First-principles data

According to r2SCAN+rVV10, B3ON2F (P1) has a crystal density of 2.31 g/cm3 and an energy of cohesion of 6.58 eV atom⁻¹.
According to r2SCAN, Y3ThN3F2 (R3m) has an incompressibility of 133 GPa.
At the r2SCAN level, a dilute Cu solute in theta-TaN (P-6m2) shows a dilute heat of solution of Cu of 2.68 eV, a solution enthalpy ΔH_sol of Cu at the solid solubility limit of 2.68 eV, a relaxation volume of the Cu solute of -1.8 Å3 and a heat of solution at saturation minus that from the element of 0.00 eV.
According to r2SCAN, Ti3CrC4 (P63/mmc) has a crystal density of 5.26 g/cm3, an energy of cohesion of 6.72 eV atom⁻¹ and a total DOS at the Fermi energy of 0.079 per eV per atom.
At the r2SCAN level, Ni4O3 (P4/mmm) shows a maximum local magnetic moment of 1.57 μ_B, a saturation magnetisation μ_0M_s of 0.00 T, an absolute spin polarisation at the Fermi level of 0.00 % and a magnetic energy difference ΔE = E_other − EFM (lowest-energy other order) of -127 meV per magnetic atom.
At the HSE06 level, CuBe2AlSe4 (I-4) shows a ΔEf of -0.9 eV atom⁻¹.
According to r2SCAN+rVV10, the (111) surface plane of GdCuHg16Be2Se20 (P-4) (remark: perhaps lowered by a distortion) has a surface energy σ of 0.5 J/m^2.
At the r2SCAN level, BiSc6Se4 (Cmcm) shows a net magnetic moment μ of 0.0 μ_B/atom.
At the r2SCAN+rVV10 level, Na6HgTe3 (I4/mmm) shows a ΔEf of -1.0 eV atom⁻¹.
According to r2SCAN, Bi3CuW3TeO16 (P1) has an incompressibility of 69 GPa.
At the r2SCAN level, PtGa (P213) shows a modulus of rigidity of 62 GPa and a Young's modulus of 168 GPa.
According to r2SCAN+U, the (10-10) surface plane of CuBe2AlO4 (P-3m1) has an ionization potential of 5.0 eV.
According to r2SCAN, Rh2CuGa4 (R-3m) has a ΔEf of -0.5 eV atom⁻¹.
According to r2SCAN+rVV10, SrAlSiN3 (Cc) has a ΔEf of -1.5 eV atom⁻¹.
According to r2SCAN, Ba3MgTiWO9 (P63mc) has an incompressibility of 120 GPa.
According to r2SCAN, BaLa2Si28N40 (P1) has an energy above the lowest-energy combination of other phases of 59 meV atom⁻¹.
At the r2SCAN+U+rVV10 level, NbMo3O11 (P21/m) shows a ΔEf of -2.1 eV atom⁻¹.
According to HSE06, NaY15In15AsO48 (P1) has a ΔEf of -2.5 eV atom⁻¹.
According to r2SCAN+rVV10, In2ThSe3 (C2/m) has an incompressibility of 34 GPa.
At the HSE06 level, Si4O5(PO4)2 (P1) shows a calculated bandgap of 7.3 eV.
According to r2SCAN, Cu4In3Si4BS16 (P-4) has a modulus of rigidity of 26 GPa and a Young's modulus of 67 GPa.
According to DD-r2SCANH with spin-orbit coupling, CuGaSiTe4 (I-4) has a DD-r²SCANH Eg(min. direct) − Eg(fundamental) of 0.47 eV.
At the r2SCAN level, the (01-18) surface plane of FeNi2Ir2 (R-3m) shows an E_vac − EF of 5.1 eV.
At the r2SCAN level, Nd2ThPt2 (Pnnm) shows a ΔEf of -1.0 eV atom⁻¹.
According to HSE06, PbMg2ZrO6 (R-3) has a calculated bandgap of 3.4 eV.
At the r2SCAN+rVV10 level, NaC4Bi2Se (P2/m) shows a ΔEf of -0.2 eV atom⁻¹.
According to r2SCAN, the point defect H_i in Mg9MnO10 (Cmmm) has a single-atom hydrogen binding energy in the host of -2.94 eV, a volume occupied by a single inserted H atom of 6.1 Å3 and a net spin moment change of the simulation cell after inserting one hydrogen atom of 1 μ_B.
At the r2SCAN level, V7S8 (P-1) shows a mean atomic volume of 16 Å^3/atom.
According to r2SCAN+U, the (10-12) surface of VBO4 (P3121) (on: cation) has a ΔE_ads(H2O) at a metal/metalloid cation site of -0.74 eV, a ΔE_ads(NH3) at a metal/metalloid cation site of -1.03 eV and an adsorption energy difference (H2O minus NH3) at a metal or metalloid cation site of 0.29 eV.
According to HSE06, BaYCuSe3 (Cmcm) has a calculated bandgap of 1.8 eV.
At the r2SCAN+rVV10 level, NbNi2Te3 (P21/m) shows a crystal density of 7.20 g/cm3, an energy above the lowest-energy combination of other phases of -23 meV atom⁻¹, an energy of cohesion of 4.44 eV atom⁻¹ and a total DOS at the Fermi energy of 0.42 per eV per atom.
At the r2SCAN level, Fe8GaGe2 (Immm) shows an incompressibility of 130 GPa.